{"compound": "InGa₂Te₂Se", "space_group": "Cm", "method": "r2SCAN+D3(BJ)", "volume [A^3/atom]": 30.6}
{"compound": "WRhPt", "space_group": "Imm2", "system": "(100) surface plane, d_slab = 4.1 Å", "method": "r²SCAN", "average nearest-neighbor distance [Å]": 2.557, "distance between the top and bottom atomic planes of the slab [Å]": 2.740, "shortest interatomic distance d_min [Å]": 2.320}
{"compound": "TiTa₂Ru₄Al", "system": "film, in (110) orientation,, approximately 9 Å thick, with Ir on the outermost Al sites", "method": "GGA-PBEsol", "workfunction [eV]": 4.78}
{"compound": "SrAgIn₂Sn", "space_group": "I4mm", "system": "neutral Ag interstitial (Agᵢ), periodic cell with 25 atoms", "method": "HSE", "density of electronic states g(E) within roughly 0.4 eV on either side of the Fermi level [states/eV per atom]": 0.219}
{"compound": "VCr₃", "space_group": "Cmcm", "system": "(110) surface plane, d_slab = 9.3 Å", "method": "GGA-PBEsol", "surface energy per unit area [J m-2]": 3.63}
{"compound": "RbSe", "space_group": "P-62m", "method": "GGA-PBEsol", "volume [A^3/atom]": 37.4}
{"compound": "LuRh₂ Laves phase", "system": "neutral N interstitial (Nᵢ), periodic cell with 24 atoms", "method": "HSE", "density of electronic states g(E) within roughly 0.4 eV on either side of the Fermi level [states/eV per atom]": 0.543}
{"compound": "CrIr₃", "space_group": "Pm-3m", "method": "BLYP", "net spin moment [Bohr magnetons per atom]": 0.31}
{"compound": "Rb₂KNbO₄", "space_group": "I-42m", "system": "neutral O interstitial (Oᵢ), periodic cell with 32 atoms", "method": "r2SCAN0", "theoretical widest DOS gap near the Fermi level E_F [eV]": 5.786, "theoretical electronic gap between occupied and empty levels [eV]": 5.786}
{"compound": "HfW₂MoSi₈", "space_group": "Fmmm", "system": "Si-site As (As(Si)) (next to 1 Mo, 5 Si and 4 W), sublattice concentration 1/16", "method": "HSE", "density of electronic states g(E) within roughly 0.4 eV on either side of the Fermi level [states/eV per atom]": 0.220}
{"compound": "zinc-blende InSb", "system": "In-site Ta (Ta(In)), sublattice concentration 1/16", "method": "GGA-PBEsol", "remark": "doubtful", "substitutional energy [eV]": 2.67}
{"compound": "In2AlN3", "space_group": "P3m1", "system": "neutral N vacancy (site 4 of 6), 36-atom cell, from the pure elements", "method": "PET-OMat-S (machine-learned potential)", "defect formation energy [eV]": 1.58}
{"compound": "Ir₅Sn₇", "space_group": "I4mm", "system": "Ir-site Pt (Pt(Ir)) (9-fold site), sublattice concentration 1/15", "method": "r²SCAN", "density of electronic states g(E) within roughly 0.4 eV on either side of the Fermi level [states/eV per atom]": 0.321}
{"compound": "Ca₅SbP₂", "space_group": "Fmmm", "system": "P-site Se (Se(P)), sublattice concentration 1/8", "method": "HSE", "substitutional energy [eV]": -1.02}
{"compound": "CuTa₂O₆", "space_group": "P-1", "system": "(001) surface plane, d_slab = 5.9 Å", "method": "PBEsol+DMFT", "remark": "not the ground state", "largest long-lived d-shell local moment in the paramagnetic state [μ_B]": 0.842, "largest instantaneous d-shell moment m_inst [μ_B]": 0.940}
{"compound": "TiMo₃", "space_group": "Cmmm", "system": "neutral Ti antisite on the Mo site (Ti(Mo)) (next to 6 Mo and 2 Ti), 36-atom cell, Mo-rich growth conditions", "method": "HSE", "remark": "doubtful: it includes the strain energy of another functional's geometry", "defect formation energy [eV]": 0.06}
{"compound": "RbScTe₂", "space_group": "P6₃/mmc", "method": "HISS+SOC", "theoretical band-gap energy [eV]": 1.67}
{"compound": "Li7AuN2", "space_group": "Cmmm", "system": "neutral Au vacancy, 40-atom cell", "method": "r²SCAN", "mean radial shift ⟨Δr⟩ of the defect's first neighbours (negative if inward) [Å]": 0.075, "largest displacement magnitude among host-lattice atoms [Å]": 0.087}
{"compound": "Ba₅Sr₄Ca₄", "space_group": "P-1", "system": "Sr-site Y (Y(Sr)), sublattice concentration 1/8", "method": "r2SCAN+SOC", "density of electronic states g(E) within roughly 0.4 eV on either side of the Fermi level [states/eV per atom]": 1.372}
{"compound": "ordered HgS₀.₂Se₀.₂Te₀.₆", "space_group": "Cm", "system": "Te-site Bi (Bi(Te)) (site 3 of 3), sublattice concentration 1/9", "method": "HSE", "remark": "doubtful", "total spin magnetic moment of the cell [μ_B]": 0.500, "highest spin moment of any atom [μ_B]": 0.068}
{"compound": "GaAl₂C", "space_group": "P6₃/mmc", "method": "MACE-MPA-0 (machine-learned potential)", "incompressibility [GPa]": 85}
{"compound": "Sr₃SnGe₂F₁₈", "space_group": "R32", "method": "HSE", "theoretical band-gap energy [eV]": 8.29}
{"compound": "RhPdNi₂Ge₂", "space_group": "P4mm", "system": "neutral Rh vacancy (V(Rh)), 24-atom host supercell, chemical potentials taken from the elemental phases", "method": "SCAN+rVV10", "remark": "doubtful: it includes the strain energy of another functional's geometry", "defect formation energy [eV]": 1.29}
{"compound": "H₂V₂O₅", "space_group": "C2/m", "method": "r2SCAN+D3(BJ)", "heat of formation [eV per atom]": -2.06}
{"compound": "Ta₂RuCoSi₂", "space_group": "R-3m", "system": "(11-20) surface plane, d_slab = 5.9 Å", "method": "BEEF-vdW", "density of electronic states g(E) within roughly 0.2 eV on either side of the Fermi level [states/eV per atom]": 0.861}
{"compound": "Ga₈N₃As₄Sb", "space_group": "P3m1", "system": "As-site Si (Si(As)) (site 2 of 4), x_Si = 25%", "method": "HSE", "density of electronic states g(E) within roughly 0.4 eV on either side of the Fermi level [states/eV per atom]": 0.116}
{"compound": "Ti3GaN", "space_group": "P4/mbm", "system": "(100) surface, 8.5 Å film", "method": "r²SCAN", "workfunction [eV]": 2.72}
{"compound": "ScHfCoZn", "space_group": "P4mm", "system": "(110) surface plane, d_slab = 9.0 Å", "method": "r2SCAN+rVV10", "net spin moment [Bohr magnetons per atom]": 0.02}
{"compound": "chalcopyrite CuGaS₂", "system": "S-site C (C(S)), sublattice concentration 1/16", "method": "MACE-MPA-0+D3(BJ) (machine-learned potential)", "substitutional energy [eV]": 3.51}
{"compound": "La₃Zn₂Al", "space_group": "P4/mmm", "method": "r²SCAN", "density of electronic states g(E) within roughly 0.2 eV on either side of the Fermi level [states/eV per atom]": 0.998}
{"compound": "CsNaPH", "space_group": "P3m1", "method": "rMS-RPBEl", "remark": "doubtful: it includes the strain energy of another functional's geometry", "heat of formation [eV per atom]": -0.32}
{"compound": "ZrNi2Si2", "space_group": "I4/mmm", "system": "Pd substituting for Zr, 1 in 5", "method": "vdW-DF2", "density of electronic states g(E) within roughly 0.4 eV on either side of the Fermi level [states/eV per atom]": 0.572}